First-principles data

Within HSE06 on HSE06+D3(BJ) geometries, a Hf atom (bonded to 5 O at 2.03 to 2.27 Å and 1 S at 2.48 Å; 2.0 Å from the defect's centre; 2.2 Å into the amorphous HfO2 from the interface) at an O vacancy (charge 0; 1.1 Å into the amorphous HfO2 from the interface) in a stack of monolayer MoS$_{2}$ capped with amorphous HfO$_{2}$ (remark: one small model of the interface; includes a wider rearrangement of the stack; atoms move off their sites) is found to have a net charge on Hf from ground-state IAO population analysis of 1.47 e.

A Hf atom (bonded to 6 O at 2.04 to 2.29 Å; 3.4 Å from the defect's centre; 5.1 Å into the amorphous HfO2 from the interface) at interstitial H (charge +1; 6.7 Å into the amorphous HfO2 from the interface) in a stack of amorphous HfO2 on monolayer WSe2 was studied in HSE06 on HSE06+D3(BJ) geometries (remark: one small model of the interface; includes a wider rearrangement of the stack), where its net charge on Hf from ground-state IAO population analysis equals 1.61 e.

Within HSE06 hybrid DFT, a Hf atom (bonded to 7 O at 2.02 to 2.50 Å and 1 Cl at 2.52 Å; bonded to the added Cl; 0.7 Å into the orthorhombic Hf0.5Zr0.5O2 from the interface) at an O vacancy with added Cl (charge +1; 0.6 Å into the orthorhombic Hf0.5Zr0.5O2 from the interface) in a stack of o-phase Hf$_{0.5}$Zr$_{0.5}$O$_{2}$(100) on an amorphous SiO$_{2}$ layer (remark: one small model of the interface; the alloy is an ordered stand-in) is found to have a net charge on Hf from ground-state IAO population analysis of 1.57 e.

A Hf atom (bonded to 6 O at 1.92 to 2.41 Å; 2.5 Å from the defect's centre; 0.6 Å into the amorphous HfO2 from the interface) at an O vacancy with added NH (charge +6; 1.6 Å into the amorphous InGaZn4O7 from the interface) in a stack of amorphous HfO2 on amorphous InGaZn4O7 was studied in HSE06 hybrid DFT (remark: one small model of the interface; includes a wider rearrangement of the stack; an unsure alignment; atoms move off their sites; the passivant doesn't stay bonded at the defect), where its net charge on Hf from ground-state IAO population analysis equals 1.48 e.

A Hf atom (bonded to 6 O at 2.01 to 2.60 Å; 2.4 Å from the defect's centre; 0.6 Å into the amorphous HfO2 from the interface) at an O vacancy (charge +2; at the interface) in a stack of a-HfO$_{2}$ on a-In$_{2}$O$_{3}$ was studied in HSE06 hybrid DFT (remark: one small model of the interface; includes a wider rearrangement of the stack), where its net charge on Hf from ground-state IAO population analysis equals 1.62 e.

Within HSE06 hybrid DFT, a Hf atom (bonded to 5 O at 1.94 to 2.18 Å; 2.2 Å from the defect's centre; 0.4 Å into the amorphous SiO2 from the SiO2/HfO2 interface nearest the channel's upper face) at an O vacancy (charge 0; 1.0 Å into the amorphous SiO2 from the SiO2/HfO2 interface nearest the channel's upper face) in a stack of HfO$_{2}$/SiO$_{2}$ bilayer on (110) silicon (remark: one small model of the interface) is found to have a net charge on Hf from ground-state IAO population analysis of 1.51 e.

A Hf atom (bonded to 5 O at 1.97 to 2.11 Å; 6.0 Å from the defect's centre; 0.8 Å into the amorphous HfO2 from the interface) at interstitial H (charge +1; 1.9 Å into the amorphous Al2O3 from the interface) in a stack of a-HfO$_{2}$ on a-Al$_{2}$O$_{3}$ was studied in HSE06 hybrid DFT (remark: one small model of the interface), where its net charge on Hf from ground-state IAO population analysis equals 1.63 e.